Simulation summary

AgZn4 (space group I4/mmm), (101) surface plane, slab thickness = 8.2 Å
functional: HSE12
work function: 4.29 eV

MgSc6HfN8 (space group C2/m), neutral missing nitrogen atom (next to 2 Hf and 4 Sc), supercell size: 48 atoms
functional: r²SCAN
average displacement of first-nearest-neighbor atoms away from the defect site: 0.078 angstrom
max. displacement of host atoms: 0.118 angstrom

Y3Sc2InN6 (space group Cmmm), (010) surface, 7.1 Å film
functional: r²SCAN
CBM depth below vacuum: 1.86 eV

LaPdAl11 (space group P-1), neutral oxygen at an interstitial site, relative to the pure elements, supercell of 26 atoms
functional: MACE-MPA-0 (machine-learned potential)
ΔEf: -4.18 eV